DFT results

CdHg$_2$STe$_2$ (P3m1) by PET-OMat-S (machine-learned potential) => enthalpy of formation -0.26 eV/atom
RuCu (P4/nmm) by DFT-PBEsol => enthalpy of formation 0.16 eV/atom
BaMg$_2$Au (R3m) by DFT-r2SCAN => enthalpy of formation -0.40 eV/atom
Rb$_2$CaThS$_4$ (P2/m) by DFT-PBEsol => enthalpy of formation -1.83 eV/atom
BeAlSiPN2 (Cc) by DFT-r2SCAN => enthalpy of formation -0.91 eV/atom
LaInF6 (Fm-3m) by DFT-r2SCAN => enthalpy of formation -3.56 eV/atom
Cd$_4$SeTe$_3$ (Pmm2) by PET-MAD-S 1.6+D3(BJ) (machine-learned potential) => enthalpy of formation -0.59 eV/atom
PtSiS (Pca2$_1$) by DFT-PBEsol => enthalpy of formation -0.82 eV/atom
Ga$_6$N$_2$PAs$_3$ (P3m1) by DFT-r2SCAN => enthalpy of formation -0.24 eV/atom
BaAuO2 (P63/mmc) by DFT-HSE06 => enthalpy of formation -1.20 eV/atom
RhCu$_2$In (I$\bar{4}$m2) by MACE-MPA-0 (machine-learned potential) => enthalpy of formation -0.12 eV/atom
Li2PdAl (F-43m) by DFT (LDA) => enthalpy of formation -0.55 eV/atom